DFT results

tetragonal NiO in P4₂/mmc by HSE -> calculated bandgap 2.30 eV [measured: NiO (Fm-3m): band gap = 4.2 eV (probably optical gap)]